[r2SCAN ΔSCF on r2SCAN+rVV10 geometries] Rh(111) (clean surface), surface Rh atom (bonded to H and 9 Rh; level with the adsorbate-free surface's top heavy atom; one of 2 alike) beside reacted SiH2I2 (split into SiH (on Rh), H (on Rh) and 2 × I (on Rh)), adsorption density 1.01 nm⁻² (remark: its lab check passed, but had no case like this; other products may be lower): binding energy E_b of the rhodium 3d5/2 level with respect to the Fermi energy after calibration to one experimental line = 306.73 eV, E_B(Rh 3d5/2) − E_B(substrate Rh 3d5/2) = -0.49 eV, Rh 3d5/2 core-level shift excluding final-state screening, relative to the same line of the substrate = -0.54 eV, final-state (screening) contribution to the Rh 3d5/2 binding energy shift from the substrate line = 0.05 eV